## H2O adsorbed on F-precovered Ir(111) with 13.6 F atoms per nm², cell cross-section 1.03 nm^2
rev-vdW-DF2 results
shortest O–Ir bond length between adsorbate and surface: 2.08 Å
O–H bond distance in the adsorbate: 1.00 Å